First-principles data

[EAM (force field)] Co4NiPt3 (Immm, #71): Hill-averaged shear modulus GH = 57.42 GPa, Hill-averaged Young's modulus = 157.8 GPa, ν_VRH = 0.374, longitudinal wave velocity of the polycrystalline aggregate = 4.389 km/s, transverse wave speed cT in a polycrystalline solid = 1.967 km/s, Debye temperature derived from elastic moduli = 286.2 K
[TM] TiAuAg (I4mm): net magnetic moment μ = 0.17 μ_B/atom